a shorted capacitor of polar (Pca21) ZrO2 (111) between Au(111) electrodes, 6 cation planes thick, fcc Au strained to fit the film, abrupt single-domain model, polarization counted from cubic fluorite / LDA on r2SCAN+rVV10 geometries (remark: the same calculation in r2SCAN+rVV10 missed its lab check; the electrode is strained by up to 6.8%; an electrode reconstructed; includes any change in the interface's bonding) / switching-induced shift of the electron injection barrier (P away from minus toward the electrode) 0.28 eV
gas-phase oxidative addition Cu(hfac) + SiH2Cl2 → Cu(SiH2Cl)(hfac)Cl, hfac: hexafluoroacetylacetonate / transition-state theory with Eckart tunneling on r2SCAN-D4//ωB97X-D3(BJ) (remark: the same calculation in ωB97M-V missed its lab check on rates; needs a change of spin, so may be far slower; may be far slower at low pressure; a path in another spin may be far faster) / log10(k$_∞$/cm³ molecule⁻¹ s⁻¹) at 100 °C on the triplet surface -30.9 / log10(k$_∞$/cm³ molecule⁻¹ s⁻¹) at 200 °C on the triplet surface -27.3 / log10(k$_∞$/cm³ molecule⁻¹ s⁻¹) at 300 °C on the triplet surface -25.0 / log10(k$_∞$/cm³ molecule⁻¹ s⁻¹) at 400 °C on the triplet surface -23.4
diamond cubic Si (Fd-3m), substitutional Cd atom, net spin 2 μB at charge 0 and 1 μB at charge -1 / r2SCAN + one-dimensional multiphonon theory with HSE06 coupling (remark: the spin is unsure; the carrier changes its orbital on the way; from an extrapolated curve; other routes probably dominate; such values missed their lab check badly, and real capture can be far faster) / hole capture cross section by direct multiphonon emission at room temperature for the defect in charge state -1 2.2e-18 cm²
gas-phase dissociation WCl5(NHtBu) → WCl4(NHtBu) + Cl / r2SCAN-D4//ωB97X-D3(BJ) (remark: not checked against measurements) / D_0 2.26 eV
zinc blende BP, B-site Re / r2SCAN with HSE06 band edges / highest thermodynamically stable charge state 1 e / lower limit of the stable charge states 0.00 e
ZrO$_2$ (P4$_2$/nmc), Zr-site Hf / r2SCAN (remark: this charge state isn't settled) / QTAIM charge of the Hf atom with the defect in the +2 charge state 2.74 e
polar orthorhombic (Pca21) ZrO$_2$ with Ti on 12.5% of the cation sites, clamped to the polar phase's (111) plane at 0% biaxial strain, in its own lowest orientation, one quasi-random Zr28Ti4O64 cell / r2SCAN+rVV10 / cell volume normalized per cation site 33.33 Å^3 / mean in-plane stress (tensile positive) -0.4 GPa
GaN(10-10) surface with one NH$_2$ on every surface Ga atom and one H on every surface N atom, etch step *Ga + *NH2 + HCl(g) → *Ga-Cl + NH3(g) (HCl turning NH2 into NH3; once the site has reacted with 1 HCl), 0.99 nm² cell / r2SCAN+rVV10 / energy of the highest occupied state of the initial slab, referenced to vacuum -5.65 eV / E$_{LUMO}$ − E$_{vac}$ of the slab before reaction -3.08 eV
HfZrO4 (Pc), N on O's site next to Ta on Hf's site, polar orthorhombic phase, Hf and Zr in alternate (001) planes, charge +1, spin 1/2, on the O site with 2 Hf and 1 Zr at a mean 2.11 Å, about C1 symmetry, nucleus: N with 1 Ta at 2.00 Å, 1 Hf at 2.25 Å and 1 Zr at 2.28 Å, part of the defect and with the most spin / HSE06 (remark: this charge is never the stable one) / isotropic ¹⁴N hfcc 21.1 MHz / ¹⁴N anisotropic hyperfine constant b (A∥ = a + 2b) 36.9 MHz / e²Qq/h (¹⁴N) 5.58 MHz / EFG asymmetry (V$_{xx}$ − V$_{yy}$)/V$_{zz}$ 0.08 / Voronoi atomic spin population ρ 0.830 electrons / net s-electron spin within the atom's projector augmented-wave sphere 0.018 electrons
amorphous InGaZnO_x (In/Ga/Zn molar ratio 2/1/1), Ga atom (bonded to 4 O; 3.69 Å from the defect) at an O vacancy with one H 2.3 Å away (charge -1; as H on metal; the missing O was bonded to 1 In, 1 Ga and 1 Zn; the metals nearest to the vacant site are Ga at 1.6 Å, In at 1.8 Å, Zn at 2.6 Å, Zn at 2.9 Å and Ga at 3.4 Å) / LAK on r2SCAN geometries (remark: such values missed their lab check; a learned potential made the glass; metals trap two of the electrons, and in HSE06 such forms are almost never as stable as charge +1) / ⁷¹Ga quadrupole coupling constant (C_Q) 23.0 MHz
an In dangling bond (backed by two P and one O) near the interface of HfO2 on In-terminated InP(001), 0.9 Å into the InP from interface 2, the lower cation-terminated (001) face of InP against HfO2, total charge +1, reaction: In-H → bare In + H in a nearby bond / r2SCAN (remark: one path at one site in one model; more than one step, with one saddle converged; the products have a lower arrangement; not checked against measurements) / backward barrier 0.39 eV
the gas-phase abstraction Al(CH3CH(CH3)O)(CH3)2 + O → Al(CH3CH(CH3)O)(CH2)(CH3) + OH / ωB97X-D3(BJ) / Δ$_r$S(298 K, 1 bar) 19.5 J/(mol K) / zero-point energy correction to the reaction enthalpy -11.0 kJ/mol
Ti$_2$CN (I4$_1$/amd), Sb at an interstitial site, an ordered alloy / RPBE on r2SCAN geometries (remark: not checked against measurements; it pushes an atom of N off its site) / solution energy of Sb relative to bulk Sb 11.39 eV
pre-reactive complex for the protonolysis reaction W(CH$_3$O)Cl$_4$ + CH$_3$OH → W(CH$_3$O)$_2$Cl$_3$ + HCl in the gas phase, doublet / ωB97X-D3(BJ) / ΔS(298 K, 1 bar) relative to separated reactants -155.6 J/(mol K) / sum of Hirshfeld charges on the atoms of the first reactant -0.23 e / net spin population (α − β) on the first reactant moiety 1.00
the gas-phase dissociation MgCl(NEtMe)⁺ → MgCl⁺ + NEtMe / ωB97M-V//ωB97X-D3(BJ) (remark: not checked against measurements) / E$_{diss}$ at 0 K 3.13 eV
clean Ge(100)-p(2×2) with buckled dimers, Ga atom (bonded to 3 C, and to Ge of the surface) of intact adsorbed GaEt3, coverage 0.78 per nm² / PBEsol ΔSCF on r2SCAN+rVV10 geometries (remark: not checked against measurements; at best metastable, as a reacted form is lower) / ΔE$_B$(Ga 2p3/2) referenced to Ga bonded to 3 C in gas-phase Ga(C2H5)3 -2.27 eV